We ran DFT (PBEsol) on ScFeC2 in P63/mmc and found that its ΔEf is -0.31 eV/atom.

We ran DFT (r2SCAN) on YRu2O6 in Pbcn and found that its ΔEf is -1.91 eV/atom.

We ran DFT (r2SCAN) on In2NbO3 in P2 and found that its ΔEf is -1.93 eV/atom.

We ran DFT (r2SCAN) on V14Mo31N48 in P-31m and found that its ΔEf is -0.79 eV/atom.

When CaCuO2 in P4/mmm is calculated with DFT (r2SCAN), the ΔEf is -2.00 eV/atom.

When ScGe3As5 in P3m1 is calculated with r2SCAN+rVV10, the ΔEf is -0.21 eV/atom.

We ran r2SCAN+U+rVV10 on AuCrF7 in P-1 and found that its ΔEf is -1.94 eV/atom.

We ran DFT (r2SCAN) on Mg3ZrO5 in Pc and found that its ΔEf is -3.19 eV/atom.

When cementite-type Co3C is calculated with DFT (r2SCAN), the ΔEf is 0.23 eV/atom. In experiments on it, the formation enthalpy is 4 kcal/mol, or 0.0434 eV/atom (298 K).

When CsBeVS3 in Cmcm is calculated with hybrid DFT (HSE06), the ΔEf is -1.34 eV/atom.

When Pd5Ge in C2/m is calculated with DFT (r2SCAN), the ΔEf is -0.31 eV/atom.

When NbCr4C2N in R-3m is calculated with DFT (r2SCAN), the ΔEf is -0.26 eV/atom.

We ran DFT (r2SCAN) on CoPd8Se8 in P-4 and found that its ΔEf is -0.30 eV/atom.

We ran DFT (r2SCAN) on Sc3NbN4 in I4/mmm and found that its ΔEf is -1.97 eV/atom.

We ran r2SCAN+U on CuFeRh2O5 in P-6m2 and found that its ΔEf is -1.10 eV/atom.

We ran DFT (r2SCAN) on BaCrMoTe4 in Pmma and found that its ΔEf is -0.72 eV/atom.

When RaOs2O6 in P-31m is calculated with DFT (r2SCAN), the ΔEf is -1.64 eV/atom.

When CuTi2SbO6 in P21/c is calculated with r2SCAN+rVV10, the ΔEf is -2.42 eV/atom.

When NaFe3O5 in Pnnm is calculated with r2SCAN+U, the ΔEf is -1.73 eV/atom.

We ran r2SCAN+rVV10 on Al2TiS4 in P-4m2 and found that its ΔEf is -1.34 eV/atom.

We ran DFT (r2SCAN) on AuO2 in P21/c and found that its ΔEf is 0.13 eV/atom.

We ran r2SCAN+U on TlNiInI6 in P-1 and found that its ΔEf is -0.55 eV/atom.

We ran DFT (r2SCAN) on BePdF6 in P21/c and found that its ΔEf is -2.15 eV/atom.

When ScRuN in P3 is calculated with DFT (r2SCAN), the ΔEf is -1.33 eV/atom.